Q: What does HSE06 give for Cd substituting for In (site 2 of 3) in In5Se6 (space group C2/m, no. 12) (1 of 15 replaced)?
A: The D(E) averaged from about 0.4 eV below to about 0.4 eV above E_F is 0.196 states/eV per atom.

Task: estimate the r²SCAN result for Sn substituting for Ga (site 1 of 7) in Ga7AlP2Sb6 (space group R3m) (3.57% Sn).
Answer: calculated HOMO-LUMO gap 0.000 eV

Task: estimate the r²SCAN result for the Al4PAs3(11-20) surface (space group P3m1, no. 156) (4.0 Å slab).
Answer: E_vac − E_CBM 3.6 eV

Q: What does r2SCAN+SOC give for the GaCuY2(1 1 0) surface (space group P4/mmm, no. 123) (9.7 Å slab)?
A: The E_vac − E_F is 3.5 eV.

Task: estimate the r²SCAN result for Zn3SSeTe (space group Imm2, no. 44).
Answer: lattice parameter along the a axis 4.061 Å, cell length b 4.062 Å, cell length c 17.05 Å, mass per unit volume 5.134 g/cm³, average nearest-neighbor distance 2.445 Å and smallest interatomic separation 2.381 Å

Task: estimate the PBEsol result for Pt2MnZr (space group I4/mmm, no. 139).
Answer: wavenumber of the lowest-lying optical phonon at the Brillouin zone centre (negative if imaginary) 111.0 cm-1

Q: What does r²SCAN give for the (100) surface of Cs2OsO2Cl4 (space group I4/mmm) (10.8 Å film)?
A: The calculated energy band gap is 1.6 eV.

Q: What does HSE06 give for the (100) surface of Au2Cu2Sn (space group P4/mbm) (6.9 Å film) (remark: doubtful)?
A: The E_vac − E_F is 4.2 eV.

Task: estimate the r2SCAN+D3(BJ) result for O3-nickel dioxide.
Answer: electron effective mass 0.89 m₀

Q: What does PET-MAD-S 1.6 (machine-learned potential) give for a neutral Zn vacancy in ZnSr2GeN (space group P-1, no. 2) (30-atom supercell, elemental reference states)?
A: The formation enthalpy is -0.1 eV.

Task: estimate the PBEsol result for the Au3Y2Ca2(10-11) surface (space group R-3m, no. 166) (8.5 Å slab).
Answer: D(E) averaged from about 0.2 eV below to about 0.2 eV above E_F 0.737 states/eV per atom

Task: estimate the PET-OMAD-S (machine-learned potential) result for a neutral Si-on-Ge antisite (site 1 of 8) in Sn7SiGe8 (space group P1) (32-atom cell, from the pure elements).
Answer: formation enthalpy 0.2 eV

Q: What does HSE06 give for the Hf3C2(11-20) surface (space group R-3m, no. 166) (4.9 Å slab) (remark: doubtful: it includes the strain energy of another functional's geometry)?
A: The surface formation energy is 3.1 J/m2.

Task: estimate the PET-OMat-S+D3(BJ) (machine-learned potential) result for CuScSSe (space group C2/m, no. 12).
Answer: E_form -1.3 eV/atom

Q: What does HSE06 give for the Sn2Al3FeY3(10-10) surface (space group P-62m, no. 189) (18.6 Å slab) (remark: doubtful: it includes the strain energy of another functional's geometry)?
A: The surface formation energy is 1.2 J/m2.

Task: estimate the BEEF-vdW result for Au substituting for Pd (site 1 of 4) in Pd8NbTi2 (space group P-1, no. 2) (1 of 24 replaced).
Answer: D(E) averaged from about 0.4 eV below to about 0.4 eV above E_F 0.622 states/eV per atom

Q: What does LDA give for Ni4Fe5Mn (space group Pmmm, no. 47) (remark: doubtful)?
A: The magnetization M is 1.1 Bohr magnetons per atom.

Q: What does MEAM (force field) give for V7Ti5 (space group P-3m1, no. 164)?
A: The single-crystal elastic constant C44 is 57.09 GPa, the ν_H is 0.321, the polycrystalline longitudinal elastic wave velocity v_l is 6.508 km s⁻¹, the transverse sound velocity v_t of the polycrystalline aggregate is 3.342 km s⁻¹ and the θ_D from elastic constants is 447.3 K.

Q: What does PBEsol give for CdPbAsSb (space group Cm)?
A: The θ_D from elastic constants is 146.8 K.

Task: estimate the PET-MAD-S 1.6 (machine-learned potential) result for As substituting for Te (next to 1 Au and 2 Sb) in AuBaSbTe3 (space group P2_1/m, no. 11) (1 of 12 replaced).
Answer: ΔE_sub 0.7 eV

Task: estimate the HSE06 result for the MoW4Nb(1 0 0) surface (space group C2/m, no. 12) (15.5 Å slab).
Answer: D(E) averaged from about 0.2 eV below to about 0.2 eV above E_F 0.420 states/eV per atom

Q: What does r2SCAN+SOC give for a neutral Y vacancy in Y3NiAl3Ge2 (space group P31m) (27-atom cell)?
A: The D(E) averaged from about 0.4 eV below to about 0.4 eV above E_F is 0.388 states/eV per atom.

Q: What does HSEsol give for a (110)-oriented slab of ZnCu2Au (thickness ≈ 9 Å, indexed as {101} in the underlying tetragonal cell, Ag substituted for the outermost Au)?
A: The calculated energy band gap is 0.0 eV.

Q: What does r²SCAN give for ZnCoRhMn (space group F-43m, no. 216)?
A: The lattice parameter along the a axis is 5.924 Å.

Q: What does EV93 give for the zirconium disulfide(1 0 0) surface (space group P2_1/m, no. 11) (9.6 Å slab)?
A: The E_vac − E_CBM is 4.3 eV.

Q: What does rev-vdW-DF2 give for the Mo5Ta4(1 1 0) surface (space group I4/mmm, no. 139) (20.3 Å slab)?
A: The D(E) averaged from about 0.2 eV below to about 0.2 eV above E_F is 0.689 states/eV per atom.

Task: estimate the r²SCAN result for a neutral Mg vacancy (next to 12 Mg) in Mg7In (space group Fm-3m) (64-atom cell).
Answer: D(E) averaged from about 0.4 eV below to about 0.4 eV above E_F 0.395 states/eV per atom

Task: estimate the EAM (force field) result for Zr4FeAg (space group P4/mcc) (remark: doubtful: it relaxed to a cell whose proportions differ from the given one's by over 8%).
Answer: single-crystal elastic constant C44 35.48 GPa, ν_H 0.407, polycrystalline longitudinal elastic wave velocity v_l 4.362 km s⁻¹, transverse sound velocity v_t of the polycrystalline aggregate 1.725 km s⁻¹ and θ_D from elastic constants 214.9 K

Task: estimate the r2SCAN+rVV10 result for the (11-20) surface of NiAgCu4Al2 (space group R3m) (6.2 Å film) (remark: doubtful: it includes the strain energy of another functional's geometry).
Answer: surface formation energy 1.7 J/m2

Q: What does PBEsol give for Pd substituting for Au (7-fold site) in Sn2Au3Sb2 (space group C2/m, no. 12) (1 of 12 replaced)?
A: The ΔE_sub is -0.6 eV.

Q: What does HSE06 give for a neutral Zn vacancy in ZnCa3O4 (space group Cmmm, no. 65) (supercell of 32 atoms)?
A: The calculated widest DOS gap near the Fermi level E_F is 3.613 eV, the net spin magnetic moment per cell is 2 Bohr magnetons and the largest atomic spin magnetic moment is 0.395 Bohr magnetons.

Q: What does r2SCAN+rVV10 give for a neutral P vacancy in Zr4PN2 (space group Cmcm, no. 63) (28-atom supercell, elemental reference states) (remark: doubtful: it includes the strain energy of another functional's geometry)?
A: The formation enthalpy is 3.5 eV.